Calculated properties

When Zn2CoNi (space group C2/m) is calculated with DFT-r2SCAN (remark: without LO-TO splitting), the highest-frequency Γ mode without LO–TO splitting is 277 cm-1.